First-principles data

Formula  Case  Method  Remark  Initial-state O 1s binding-energy shift (relative to its element's mean in the defect-free film) [eV]  Initial-state O 1s binding-energy shift (relative to the same atom without the defect) [eV]
a-InGaZnO4 obtained at a quenching rate of 3 K ps⁻¹  O atom (bonded to 1 Ga and 3 Zn; 2.99 Å from the defect) at an O vacancy holding one H (charge -1; as H on metal; the missing O was bonded to 2 In and 1 Zn; nearest metals In at 1.8 Å, In at 1.8 Å, Zn at 2.0 Å, Ga at 3.0 Å and Ga at 3.4 Å)  r²SCAN  not checked against measurements; a learned potential made the glass; metals trap two of the electrons, and in HSE06 such forms are almost never as stable as charge +1; without the cell's charged background, about 0.2 eV higher per unit of positive charge; with the core hole its sign may differ  0.55  -0.16